Within LAK, the point defect O$_\text{N}$ in hexagonal WTaN$_2$ (P-6m2) (25% O) is found to have a density of states N(E) averaged over approximately E$_F$ ± 0.4 eV of 0.280 states/eV per atom.

The point defect Pb$_\text{Sn}$ in rhombohedral Bi$_3$Sn$_3$Th$_2$ (R-3m) (1 in 12) was studied in DFT-r2SCAN, where its density of states N(E) averaged over approximately E$_F$ ± 0.4 eV equals 0.561 states/eV per atom.

Within revPBE, orthorhombic TaB$_2$ (tantalum diboride) (Cmmm) is found to have a density of states N(E) averaged over approximately E$_F$ ± 0.4 eV of 0.332 states/eV per atom.

The point defect Sr$_\text{Ba}$ (10-fold site) in orthorhombic Ga$_4$Ba$_7$As$_9$ (Pmmn) (1 in 14) was studied in PBE+D3(BJ), where its density of states N(E) averaged over approximately E$_F$ ± 0.4 eV equals 0.080 states/eV per atom.

Within DFT-r2SCAN, the point defect H$_\text{i}$ (q = 0) in monoclinic ordered Hf$_{0.125}$Zr$_{0.875}$N (C2/m) (32-atom cell) is found to have a density of states N(E) averaged over approximately E$_F$ ± 0.4 eV of 0.314 states/eV per atom.

Within DFT-PBEsol, Sr3Ca (P63/mmc) (remark: doubtful) is found to have a density of states N(E) averaged over approximately E$_F$ ± 0.4 eV of 1.378 states/eV per atom.

trigonal MoW$_2$TaSe$_8$ (P3m1) was studied in r²SCAN+rVV10, where its density of states N(E) averaged over approximately E$_F$ ± 0.4 eV equals 0.189 states/eV per atom.

Within DFT-PBEsol, the point defect V$_\text{Mg}$ (q = 0) in tetragonal MgBa$_2$ (I4/mcm) (24-atom cell) is found to have a density of states N(E) averaged over approximately E$_F$ ± 0.4 eV of 1.548 states/eV per atom.